Calculated properties

Q: What does r2SCAN meta-GGA give for RbLiCl2 (rubidium lithium chloride) in P3121, no. 152?
A: The net magnetic moment μ is 0.00 Bohr magnetons per atom.

Task: estimate the r2SCAN meta-GGA result for BeSiN2 in R-3m, no. 166.
Answer: ΔH_f -0.84 eV per atom

Q: What does r2SCAN meta-GGA give for V2RuRhAs2 (vanadium ruthenium rhodium arsenide) in P-4m2, no. 115?
A: The net magnetic moment μ is 0.17 Bohr magnetons per atom.

Q: What does r2SCAN meta-GGA give for SrSn2Sb2As2 in R-3m, no. 166?
A: The modulus of elasticity in shear is 31 GPa and the modulus of elasticity in tension is 75 GPa.

Q: What does r2SCAN meta-GGA give for CaAuGaO4 (calcium gold gallium oxide) in P21/c, no. 14?
A: The mean atomic volume is 12.4 A^3/atom.

Task: estimate the r2SCAN+rVV10 result for NaMnAs (sodium manganese arsenide) in P4/nmm, no. 129.
Answer: bulk elastic modulus 42 GPa

Q: What does r2SCAN+rVV10 give for TlSbTe2 in R-3m, no. 166?
A: The mass density is 7.21 g/cm3, the energy relative to the most stable decomposition products is -23 meV per atom and the cohesive energy per atom is 2.76 eV per atom.
In experiments on it, the density is 7.34 g/cm³ (X-ray density).

Q: What does r2SCAN meta-GGA give for TaB6 (tantalum boride) in P-3m1, no. 164?
A: The ΔH_f is -0.25 eV per atom.

Q: What does r2SCAN meta-GGA give for Fe2Co2B (iron cobalt boride) in Pmmn, no. 59 (remark: the magnetic order is undecided)?
A: The maximum local magnetic moment is 3.11 Bohr magnetons, the saturation magnetisation μ_0M_s is 1.78 T, the magnitude of the spin polarisation of the Fermi-level density of states is 14 % and the E(lowest non-FM order) − E(FM) is -3 meV per magnetic atom.
As measured, Fe2Co2B (amorphous) has a saturation magnetisation of 1.499 T.

Q: What does HSE06+D3 give for Cu2SiO3(SeO3) in P21/c?
A: The mean atomic volume is 12.1 A^3/atom.

Task: estimate the r2SCAN+rVV10 result for CoSn2Bi3 in P4bm (no spin).
Answer: mass density 9.84 g/cm3, cohesive energy per atom 3.13 eV per atom and N(E_F) 0.551 per eV per atom

Q: What does r2SCAN meta-GGA give for Fe6AlSn in P-6m2?
A: The modulus of elasticity in shear is 47 GPa and the modulus of elasticity in tension is 127 GPa.